Simulation summary

We ran HSE on a substitutional Cd atom (Cd(C)) in diamond (C) (defect charge +1, electron spin 3/2, local symmetry close to T_d) and found that its total net spin on carbon atoms is 2.70 electrons and its total net spin on cadmium atoms is 0.30 electrons.